Simulation summary

Crystal; Space group; Case; experiment; Theory; Remark; Calculated E_gap [eV]
ordered Si0.5Ge0.5; P-3m1; -; Si0.5Ge0.5 (alloy, amorphous): optical gap 1.45 eV (film, hydrogenated a-Si,Ge:H, about 50 at.% Ge, glow discharge, Tauc plot); revTPSS; doubtful: the gap is so narrow that the bands may be crossed or inverted; 0.1
Pt2NiCd intermetallic; C2/m; -; -; LDA (VWN); -; 0.0
Al2GaNP2; I-4m2; -; -; LDA; -; 0.3
NbOBrI; C2; 2D slab, 2-layer stack; -; HSE; -; 1.8